Task: estimate the DFT (r2SCAN) result for Nb2MnB2 (P4/mbm).
Answer: volumetric mass density 7.57 g/cm^3, E_hull (compound itself excluded from the hull) 45 meV per atom, cohesive energy per atom 6.33 eV atom⁻¹ and N(E_F) 0.60 per eV per atom

In the lab, VSi2 (C40, P6222) shows a density of 4.63 g/cm³.
Task: estimate the DFT (r2SCAN) result for VSi2 (Cmcm).
Answer: volumetric mass density 4.60 g/cm^3, cohesive energy per atom 4.94 eV atom⁻¹ and N(E_F) 0.454 per eV per atom

Q: What does DFT (r2SCAN) give for MgAl2TiO6 (P63mc)?
A: The volumetric mass density is 3.72 g/cm^3, the E_hull (compound itself excluded from the hull) is 3 meV per atom and the cohesive energy per atom is 6.33 eV atom⁻¹.

Q: What does DFT (r2SCAN) give for Ca2TiSe4 (Immm)?
A: The volumetric mass density is 4.42 g/cm^3, the E_hull (compound itself excluded from the hull) is 197 meV per atom, the cohesive energy per atom is 4.40 eV atom⁻¹ and the N(E_F) is 0.05 per eV per atom.

Q: What does DFT (r2SCAN) give for Al2MoO6 (C2)?
A: The volumetric mass density is 2.92 g/cm^3, the E_hull (compound itself excluded from the hull) is 145 meV per atom and the cohesive energy per atom is 5.95 eV atom⁻¹.

Task: estimate the DFT (r2SCAN) result for HfIrSi (Pnma).
Answer: volumetric mass density 14.11 g/cm^3, E_hull (compound itself excluded from the hull) -116 meV per atom, cohesive energy per atom 7.24 eV atom⁻¹ and N(E_F) 0.58 per eV per atom

Task: estimate the r2SCAN+rVV10 result for Y2Co2Se5 (C2/c).
Answer: volumetric mass density 5.01 g/cm^3, E_hull (compound itself excluded from the hull) 104 meV per atom and cohesive energy per atom 4.82 eV atom⁻¹

Q: What does r2SCAN+U+rVV10 give for FeGeF7 (Pnna)?
A: The volumetric mass density is 3.65 g/cm^3 and the E_hull (compound itself excluded from the hull) is 11 meV per atom.

Q: What does DFT (r2SCAN) give for WFe2CoP2 (Pmn21)?
A: The volumetric mass density is 9.89 g/cm^3, the E_hull (compound itself excluded from the hull) is 30 meV per atom, the cohesive energy per atom is 5.14 eV atom⁻¹ and the N(E_F) is 0.38 per eV per atom.

Q: What does DFT (r2SCAN) give for Cu5Ti6Ta6O29(OH) (P1)?
A: The volumetric mass density is 5.51 g/cm^3, the E_hull (compound itself excluded from the hull) is 51 meV per atom and the cohesive energy per atom is 6.47 eV atom⁻¹.

In experiments on ScF3 (Pnma), the density is 4 g/cm³ (ScF3(II), orthorhombic, X-ray density, metastable phase made at 100 kbar). In experiments on ScF3 (Pm-3m), the cohesive energy is 5.86 eV per atom (heats of formation).
Q: What does DFT (r2SCAN) give for scandium trifluoride (ScF3) (Pnma)?
A: The volumetric mass density is 3.98 g/cm^3, the E_hull (compound itself excluded from the hull) is 33 meV per atom and the cohesive energy per atom is 5.89 eV atom⁻¹.

Task: estimate the DFT (r2SCAN) result for GdAsO3 (P63/mmc).
Answer: volumetric mass density 6.56 g/cm^3, E_hull (compound itself excluded from the hull) 378 meV per atom and cohesive energy per atom 5.30 eV atom⁻¹